Calculated properties

formula  system  method  remark  internuclear distance of the fluorine-hydrogen bond [Å]  F(adsorbate)-Hf(surface) bond distance [Å]  r(H···F) as hydrogen-bond donor [Å]  z coordinate relative to the highest non-hydrogen atom of the slab without adsorbate [Å]
F-terminated amorphous HfO₂ (6.7 F nm⁻²)  F atom (bonded to H, and to Hf of the surface; donating an H bond to F) of intact adsorbed HF, 0.84 nm⁻² coverage  r2SCAN+rVV10  one small patch, and a learned potential made the glass; the surface is metastable, as it has a lower form; at best metastable, as a reacted form is lower; a bond of the surface opens  1.03  2.18  1.29  -0.8